Within DFT (PBEsol), a (0001)-oriented surface of β-germanium nitride (P6$_{3}$/m) (4.7 Å thick) (remark: doubtful: it includes the strain energy of another functional's geometry) is found to have a surface energy of 2.16 J/m2.
A (110)-oriented surface of tungsten digermanide (I4/mmm) (9.4 Å thick) was studied in DFT (PBE), where its surface energy equals 1.60 J/m2.
The (010) surface of Ge2STe (Cm) (6.0 Å film) was studied in CHGNet 0.3.0 (machine-learned potential), where its surface energy equals 0.14 J/m2.
Within DFT (PBE), a (110)-oriented surface of body-centered cubic tungsten (9.0 Å thick) is found to have a surface energy of 3.25 J/m2. As measured, W (Im-3m) has a mean surface energy of 2.8 J/m² (solid-vapor surface).
A (111)-oriented surface of L12 Fe$_{3}$Ga (6.2 Å thick) was studied in DFT (PBEsol), where its surface energy equals 2.20 J/m2.
A (110)-oriented surface of Si$_{3}$C$_{2}$Ge (C222$_{1}$) (4.6 Å thick) was studied in DFT (PBE), where its surface energy equals 1.12 J/m2.
Within DFT (PBEsol), a (11$\bar{2}$0)-oriented surface of HfSn (R$\bar{3}$m) (6.4 Å thick) is found to have a surface energy of 1.36 J/m2.
A (110)-oriented surface of SnPbS$_{2}$ (P4/mmm) (11.7 Å thick) was studied in PET-OMat-S (machine-learned potential), where its surface energy equals 0.05 J/m2.
Within MACE-MPA-0 (machine-learned potential), a (100)-oriented surface of LaY$_{3}$P$_{4}$ (I4/mmm) (5.8 Å thick) is found to have a surface energy of 0.75 J/m2.
A (11$\bar{2}$0)-oriented surface of Li$_{2}$Mg$_{4}$CoAu (R$\bar{3}$m) (9.0 Å thick) was studied in WC (remark: doubtful: it includes the strain energy of another functional's geometry), where its surface energy equals 1.14 J/m2.
A (001)-oriented surface of lithium magnesium nitride (Pnma) (10.0 Å thick) was studied in MACE-MPA-0 (machine-learned potential), where its surface energy equals 1.63 J/m2.
A (100)-oriented surface of ε-Ag$_{3}$Sn (Pmmn) (4.9 Å thick) was studied in PET-OMAD-S (machine-learned potential), where its surface energy equals 0.75 J/m2.